Calculated properties

| formula | space group | system | theory | result |
|---|---|---|---|---|
| tetragonal ordered MgSn0.5Si0.5N2 | I-4, #82 | uniaxially strained by +1.6% along [001] | DFT (r2SCAN) | directional harmonic mean hole mass ⟨1/mh*⟩⁻¹ 1.154 mₑ; energy difference ΔE with respect to the unstrained lattice 0.953 meV atom⁻¹; stress along the uniaxial loading direction (positive for tension) 1.625 GPa |
| trigonal ordered CrW0.5Mo0.5N2 | P3m1, #156 | -3.6% (0001) biaxial strain, out-of-plane dimension fixed | PET-OMat-S (machine-learned potential) | energy difference ΔE with respect to the unstrained lattice 57.50 meV atom⁻¹; mean biaxial stress (tension positive) -30.46 GPa |
| γ-phosphorus(V) nitride | - | -1.2% biaxial strain parallel to (001) | DFT-PBEsol | largest N–ligand distance in the first coordination shell 1.733 angstrom; (001) out-of-plane strain 0.385 % |
| orthorhombic Al3PAs2 | Cmc21, #36 | uniaxially strained by -1.5% along [010] | rSCAN | directional harmonic mean hole mass ⟨1/mh*⟩⁻¹ 0.365 mₑ; energy difference ΔE with respect to the unstrained lattice 1.954 meV atom⁻¹; stress along the uniaxial loading direction (positive for tension) -1.879 GPa |